With r²SCAN, we obtain for a potassium dopant on a molybdenum site (K_Mo) in MoSi2 (I4/mmm) a q_Bader(K) of 0.45 e, a magnetic moment on the K atom of 0 μB, a V_rel of 16.8 Å³, a shortest potassium-silicon distance of 2.74 Å and a shortest potassium-molybdenum distance of 3.21 Å.
Calculations on a C atom (bonded to O, and to 3 Co of the surface) of intact adsorbed CO on bare Co(0001) (coverage 1.19 per nm²) with RPBE ΔSCF on r2SCAN+rVV10 geometries (remark: not checked against measurements) yield a BE(C 1s) + Φ(adsorbate-free surface) − BE(C 1s, C bonded to O in CO gas) of -6.21 eV.
With r²SCAN, we obtain for Mg incorporated on the Si sublattice where Si-terminated CoSi2(111) meets N-terminated WC-type TaN(0001) in a coincidence lattice (most stable site, one solute atom per 0.86 nm², matched at 7:12 surface cells, rotated by 10.9°, TaN strained by -2.2% and -2.2%) (remark: an idealized interface, with no sites tried inside the TaN; a lower structure may exist; the clean interface may be only metastable) a minimum Mg-N distance from the solute of 1.98 Å, a minimum Mg-Co distance from the solute of 2.44 Å, a minimum Mg-Si distance from the solute of 2.64 Å, a Bader charge on the Mg solute atom of 1.67 e and a Voronoi atomic volume of segregated Mg of 11.4 Å³.
With r2SCAN+rVV10 on rev-vdW-DF2 geometries, we obtain for an ordered monolayer of the carboxylic acid C12H24O2 (R-COOH → RCOO* + ½ H2, R = undecyl) on bare Ni(111) (4.81 molecules per nm², 1 per cell) (remark: not checked against measurements) a ΔE_rxn per molecule (vs uncoated surface + gas, negative if favourable) of -2.05 eV and a work function of the bare surface of 5.02 eV.
Calculations on the nitrogen-vacancy–chlorine complex near the interface of SiO2-capped GaN(1-100) (0.5 Å into the GaN from interface 1) with HISS (remark: one site in one model; shallow levels aren't counted; includes a wider rearrangement of the stack; its depth differs with its charge) yield an energetically favoured charge state with EF at the top of the GaN valence band of 2 e and a q (EF at GaN CBM) of 0.00 e.
Calculations on a gold dopant on a germanium site (Au_Ge) in orthorhombic GeSe with DD-RSH-CAM (remark: a further charge may be stable; this method missed its lab check) yield a most positive thermodynamically stable charge state of 0.00 e.
With rev-vdW-DF2, we obtain for gaseous Ti(C10H18N2P)3 (C10H18N2P has SMILES CC(C)(C)c1n[n-]c(C(C)(C)C)p1) (from the crystal with space group P-1, 2 formula units per primitive cell, an ordered model of a disordered crystal) a permanent dipole moment of 0.07 D and an average titanium–nitrogen bond length of 2.045 Å.
Calculations on ZrSSe on ZrSe2 with the S plane at the interface (S-Zr-Se upward), AbC AbC stacking (sites lettered from the bottom, anions in capitals, strained to a common lattice) with HSE06-D3(BJ) on r2SCAN+rVV10 geometries (remark: not checked against measurements) yield an out-of-plane potential difference (top minus bottom, in vacuum) of -49.2 mV.
Calculations on interstitial hydrogen (H_i) in zinc-blende ZnTe (charge -1, no free-carrier scattering) with r2SCAN + T-matrix and Boltzmann transport (remark: this method missed its lab check on dopants that give free carriers; the defect's scattering is probably a little low; rough, as an atom is too loosely held to be harmonic) yield a lattice contribution to the thermal conductivity at 300 K with 1 × 10¹⁷ defects per cm³ of 17.9 W/(m·K), a 300 K lattice thermal conductivity at a defect density of 1E18 cm-3 of 16.8 W/(m·K), a phonon contribution to the thermal conductivity at 300 K with 1 × 10¹⁹ defects per cm³ of 13.3 W/(m·K), a lattice thermal conductivity (LTC) with 1 × 10^20 defects/cm^3 at T = 300 K of 7.12 W/(m·K) and a 300 K lattice thermal conductivity at a defect density of 1E21 cm-3 of 2.48 W/(m·K).
Calculations on an O atom (bonded to 3 In; to 4 In without the defect; 2.86 Å from the defect) at an O vacancy holding two H (charge 0; as two H on metals; the missing O was bonded to 4 In; nearest metals In at 2.1 Å, In at 2.2 Å, In at 2.4 Å, In at 2.9 Å and In at 3.9 Å) in In2O3 in the amorphous state with r²SCAN (remark: such values missed their lab check; a learned potential made the glass) yield a nuclear quadrupole coupling constant C_Q of ¹⁷O of -2.34 MHz and an electric field gradient asymmetry parameter of 0.69.
With LAK on r2SCAN geometries, we obtain for an In atom (bonded to 6 O; 3.53 Å from the defect) at an O vacancy holding one H (charge +1; as H on metal; the missing O was bonded to 2 In and 1 Ga; nearest metals Ga at 1.9 Å, In at 2.1 Å, In at 2.7 Å, In at 3.3 Å and In at 3.5 Å) in amorphous In-Ga oxide (In:Ga = 2:1) (remark: such values missed their lab check, which had only other elements; a learned potential made the glass) a C_Q(¹¹⁵In) of 100 MHz.
Calculations on polar o-Hf0.5Zr0.5O2 with 6.25% of the cations replaced by Sn ((001) film at 0% biaxial strain, one quasi-random Hf15Zr15Sn2O64 cell, lowest unconstrained path found for polarization reversal in 32 formula units) with r²SCAN (remark: not checked against measurements) yield a barrier height for polarization switching of 38.1 meV per formula unit.
Calculations on the gas-phase ligand exchange Cu(P(CH3)3)Cp + Al(CH3)3 → Cu(P(CH3)3)(CH3) + Al(CH3)2Cp with transition-state theory with Eckart tunneling on ωB97M-V//ωB97X-D3(BJ) (remark: not checked against measurements; in ωB97M-V at 300 °C it's limited by the products' separation, so only an upper bound; overstated, as the saddle lies below the reactants) yield a base-10 logarithm of the high-pressure-limit probability of reaction per collision at 100 °C of -8.7, a base-10 logarithm of the high-pressure-limit probability of reaction per collision at 200 °C of -6.8, a base-10 logarithm of the high-pressure-limit probability of reaction per collision at 300 °C of -5.6 and a base-10 logarithm of the high-pressure-limit probability of reaction per collision at 400 °C of -4.9.
With HSE06 (relaxed in HSE06) + transition-state theory with r2SCAN prefactors, we obtain for interstitial F in amorphous In-Zn oxide (In:Zn = 1:2) (mean over sites) (remark: a learned potential made the glass; not checked against measurements; a lower hop is often missed; one hop doesn't show how mobile it is) a log10 of the lowest-barrier hop rate per second, charge -1, F moving to another site, at 100 °C of -0.2, a log10 of the lowest-barrier hop rate per second, charge -1, F moving to another site, at 250 °C of 3.6 and a log10 of the lowest-barrier hop rate per second, charge -1, F moving to another site, at 400 °C of 5.6.
Calculations on the step along [1-11] on the (110) surface of WSi2 (C11b structure, unreconstructed, one layer high, from the vicinal (4 3 -1) surface with terraces 13.7 Å wide, lowest-energy edge termination in PBEsol at midway chemical potentials, whose least coordinated atom is Si with 5 neighbours, stoichiometric) with GGA-PBEsol (remark: the same calculation in r2SCAN+rVV10 missed its lab check) yield a ledge formation energy per edge repeat unit of 454 meV and an E_step per unit length of 100.5 meV/Å.
Calculations on adsorbed Co(CH3N(CH2)CH2CH2N(CH3)CH3) fragment on the mixed Co–Si-terminated (110) facet of CoSi2 with rev-vdW-DF2 yield a q_ads (Bader) of -0.48 e, a ΔΦ upon adsorption (1 adsorbate per 1.21 nm²) of -1.54 eV and a highest harmonic vibrational frequency of the adsorbate of 3037 cm-1.
Calculations on a substrate-free layer, 0.62 nm thick, parallel to the (110) plane of CoSi (P2_13) (12 atomic layers, both faces Si-terminated and cut 0.58 Å above the next Co/Si layer, with 3.7 O atoms/nm² adsorbed in an ordered layer on the top face) with r²SCAN (remark: not checked against measurements; magnetic here, unlike the bulk, perhaps spuriously) yield an oxygen adsorption energy ΔE_ads per adatom (referenced to ½ O2, negative if favorable, without zero-point correction) of -3.19 eV.
With RPBE, we obtain for a substitutional molybdenum impurity at the Σ5 (310)[001] symmetric tilt grain boundary in face-centered cubic copper (one Mo atom per 0.20 nm² of boundary, pulled along its normal at 0 K with the lateral lattice held, 40-site bicrystal 3.6 Å across at its narrowest with boundaries 12 Å apart) (remark: not checked against measurements) a theoretical tensile strength change compared with the solute-free boundary of 30.4 %.
With r2SCAN+rVV10, we obtain for chromium-doped wurtzite GaN (4.17% of cation sites) (stress-free, one quasi-random Ga46Cr2N48 cell, single domain) (remark: not checked against measurements; the gap is narrow, which makes responses unsure) an e33 of 0.87 C/m2, an e31 of -0.43 C/m2, an e15 of -0.25 C/m2 and an effective thin-film piezoelectric coefficient e31,f of -0.66 C/m2.
With ωB97M-V/SMD//B3LYP-D4, we obtain for the third transition state in the aqueous cleavage of the Zr-O bond of Zr(OH)3-OZr(OH)3 (a cluster model of ZrO2) by two HF (3 further explicit waters, etchant at 1 mol/L, its parts already together, a path on which the metal first binds the new group; at this point: Zr-F forms) a Wiberg bond order (WBO) of the zirconium–oxygen bond to the leaving group of 0.51, a charge of the central Zr in Knizia's intrinsic atomic orbital scheme of 1.82 e, a leaving-oxygen IAO charge of -0.82 e and a forming-bond Zr–F Wiberg index of 0.11.
With HSE06-D3(BJ)//r2SCAN+rVV10, we obtain for the etch step (*Ge)GeHF2 + HF(g) → *GeH + GeHF3(g) (HF breaking the last Ge-Ge back bond) on Ge(111), with one H on each top Ge atom (1.25 nm² cell) (remark: r2SCAN+rVV10 missed its lab check on barriers) an activation barrier relative to the adsorbed reactants of 2.01 eV, a ΔETS vs. isolated reactants of 1.67 eV and a reverse barrier height measured from the adsorbed product state of 1.67 eV.
With PBE0-D3(BJ)//ωB97X-D3(BJ), we obtain for the homogeneous gas-phase protolytic reaction between W(CH3)5Cl and HCl producing W(CH3)4Cl2 and CH4 (remark: the same calculation in ωB97M-V missed its lab check on transition metals' reaction enthalpies) an enthalpy change from reactants to products at 298 K of -136.1 kJ mol⁻¹.
Calculations on a silicon dopant on a boron site (Si_B) in h-BN (P6_3/mmc) (at the measured lattice, charge 0, spin 1/2, about C3v symmetry, nucleus: N with 3 B at 1.45 Å, 3.08 Å from the atom with the most spin) with r2SCAN on HSE06 geometries (remark: in a test radical the isotropic part was over 25% off the all-electron value) yield an isotropic hyperfine parameter A_iso of ¹⁴N of 18.1 MHz and a ¹⁴N anisotropic hyperfine constant b (A∥ = a + 2b) of 3.94 MHz.
Calculations on the reaction Al(CH3CH(CH2)CH3)2(Cp)* → Al(CH3CH(CH2)CH3)2* + (Cp)* on Al/Cu-terminated η2-CuAl(001) (axes b < c < a) with harmonic transition-state theory on r2SCAN+rVV10//rev-vdW-DF2 (remark: the same calculation in rev-vdW-DF2 missed its lab check on barriers; an adsorbate's ring lies on the surface, and has nearly left its metal) yield a base-10 logarithm of the forward reaction rate constant in s⁻¹ at 200 °C of 10.6, a base-10 logarithm of the forward reaction rate constant in s⁻¹ at 300 °C of 11.3 and a base-10 logarithm of the forward reaction rate constant in s⁻¹ at 400 °C of 11.8.